cubic Cu (Fm-3m), Mo solute atom at the (100) surface, Mo embedded in the topmost layer midway between steps, replacing one Cu, Mo–Mo spacing 7.6 Å parallel to the steps, which run along [011] between 11.4 Å terraces on non-reconstructed vicinal (9 -1 1) by RPBE on rescaled PBEsol geometries (remark: relaxed with another moment than this method's) => Mo magnetic moment 2.6 μB
hexagonal AlTi2N (P6_3/mmc), Mo_i migration by r2SCAN meta-GGA => Mo magnetic moment in the lowest-energy configuration 0.0 μB, ground-state relaxation volume 13.5 Å^3, nearest molybdenum-aluminum separation in the lowest-energy state 2.58 angstrom, nearest molybdenum-titanium separation in the lowest-energy state 2.78 angstrom